Calculated properties

According to r²SCAN+rVV10, an In dopant on a Pd site in LiPd$_{2}$Cu (Fm$\bar{3}$m) (1 in 16) has a DOS within ~0.4 eV of E$_{F}$ of 0.311 states/eV per atom.